First-principles data

With ωB97X-D3(BJ), we obtain for the reactant complex (RC) of the protolysis Ta(OH)F₄(g) + H₂O(g) → Ta(OH)₂F₃(g) + HF(g) (singlet state) a d(Ta–F) for the bond broken by the reaction of 1.90 Å, a Mayer bond order (MBO) of the Ta–F bond cleaved during the reaction of 0.97, a d(H–O) for the bond broken by the reaction of 0.97 Å, a Mayer bond order (MBO) of the H–O bond cleaved during the reaction of 0.96, a separation of the tantalum and oxygen atoms between which the reaction forms a bond of 2.29 Å and a Mayer bond order of the new Ta–O bond made by the reaction of 0.35.